Simulation summary

| Compound | Symmetry | System | Method | Remark | A_iso(¹⁷⁷Hf) [MHz] | Dipolar ¹⁷⁷Hf hyperfine coupling constant T (A∥ = a_iso + 2T) [MHz] |
|---|---|---|---|---|---|---|
| polar orthorhombic HfO₂ | No. 29 | interstitial H atom complexed with Ta on the Hf site, charge -3, spin 1/2, about C1 symmetry, nucleus: Hf with 7 O at 2.04 to 2.27 Å, 3.47 Å from the atom with the most spin | PBEsol on HSE06 geometries | hardly checked against measurements for such a metal; the electron may be partly the host's own; the isotropic part lacks core polarization | 20.0 | 0.30 |